Sc4BBrCl4 in C2/m, no. 12, (010) facet, 7.1 Å film / DFT-HSE06 / valence band maximum below the vacuum level 2.63 eV
LiCl (lithium chloride) in P6_3/mmc, no. 194, (10-10) facet, 12.3 Å film / PBEsol+D3(BJ) / valence band maximum below the vacuum level 7.55 eV
SrGaAlS4 in P4/nbm, no. 125, (101) facet, 9.2 Å film / PBEsol+D3(BJ) / valence band maximum below the vacuum level 6.04 eV
HfNAt, sheet / HISS / valence band maximum below the vacuum level 5.93 eV
BiAsSe3, neutral selenium vacancy (VSe) (next to 3 Bi) in a sheet, 45-atom cell / DFT-r2SCAN / valence band maximum below the vacuum level 5.44 eV
Cd2SnGeAs4 in I-4, no. 82, (100) facet, 9.0 Å film / DFT-PBEsol / valence band maximum below the vacuum level 4.78 eV
MgY2GeO6 in R-3, no. 148, (11-20) facet, 8.1 Å film / DFT-HSE06 / valence band maximum below the vacuum level 7.26 eV
Mg3WO6 in P2_1/c, no. 14, (010) facet, 10.6 Å film / LAK / valence band maximum below the vacuum level 6.09 eV
NiO2 (nickel(IV) oxide), sulfur substituting for oxygen (SO) in a sheet, 1 in 24 / DFT-PBEsol (remark: doubtful) / valence band maximum below the vacuum level 7.58 eV
Al2AsSb in P3m1, no. 156, (11-20) facet, 4.2 Å film / DFT (LDA) / valence band maximum below the vacuum level 5.65 eV
InSbSe3 in P3m1, no. 156, sheet, 1 layer / DFT (LDA) (remark: doubtful) / valence band maximum below the vacuum level 5.31 eV
chalcopyrite CuBSe2, (110) facet, 5.6 Å film / r²SCAN+D3(BJ)-ATM / valence band maximum below the vacuum level 5.52 eV